formula & space group & theory & field gradient Vzz (Zr) [×10²¹ V/m²] & field gradient's asymmetry (Zr) & quadrupole coupling size (Zr) [MHz] & highest NQR line (Zr) [MHz] & field gradient Vzz (Zn) [×10²¹ V/m²] & field gradient's asymmetry (Zn) \\
\hline
Zr$_2$Zn$_2$C & R-3m & r2SCAN meta-GGA & 4.10 & 0.00 & 17.5 & 5.24 & -3.55 & 0.00 \\